## InCuS2(010) surface in Pnma, 9.5 Å thick film
N12 results
remark: doubtful: it includes the strain energy of another functional's geometry
E_surf: 0.3 J m-2

## Mn2Fe3Co2 in C2/m, (110) surface, 11.4 Å film
PBEsol results
E_surf: 3.1 J m-2

## ScGaO3 in C2/c, (001) surface, 10.6 Å film
TM results
remark: doubtful: it includes the strain energy of another functional's geometry
E_surf: 1.5 J m-2

## CrMgRbF6(11-20) surface in P312, 10.5 Å thick film
PBEsol results
E_surf: 0.6 J m-2

## Sn2Zn2Sr(010) surface in P21/m, 9.0 Å thick film
PBEsol+D3(BJ) results
remark: doubtful: it includes the strain energy of another functional's geometry
E_surf: 1.0 J m-2

## Ru2YGeSi(100) surface in I4mm, 4.2 Å thick film
HSE06 results
remark: doubtful: it includes the strain energy of another functional's geometry
E_surf: 2.2 J m-2

## PdMoTi2(110) surface in Fm-3m, 11.0 Å thick film
HSE12s results
remark: doubtful: it includes the strain energy of another functional's geometry
E_surf: 2.5 J m-2

## NiHf2Si2(100) surface in P4/mbm, 12.3 Å thick film
PET-OMat-S (machine-learned potential) results
E_surf: 2.0 J m-2

## Ir2SrSi2(100) surface in P4/nmm, 8.3 Å thick film
r2SCAN results
E_surf: 1.4 J m-2

## WCa2O5(001) surface in C2, 5.4 Å thick film
r2SCAN results
E_surf: 0.7 J m-2

## CoNb(010) surface in Pnma, 5.9 Å thick film
r2SCAN+rVV10 results
E_surf: 3.0 J m-2

## ZnPt5Ti4(101) surface in P4/mmm, 11.1 Å thick film
SevenNet-l3i5 (machine-learned potential) results
E_surf: 1.6 J m-2